Simulation summary

r2SCAN+rVV10 run on BiSbTe3 (P2/m), C-on-Sb substitution, an ordered alloy finished: nearest-neighbour C–Te distance, charge state +1 = 2.08 angstrom, C dopant offset from the lattice site at q = +1 = 1.34 angstrom, nearest-neighbour C–Te distance, charge state 0 = 2.09 angstrom, C dopant offset from the lattice site at q = 0 = 1.33 angstrom, nearest-neighbour C–Te distance, charge state -1 = 2.24 angstrom, C dopant offset from the lattice site at q = -1 = 0.57 angstrom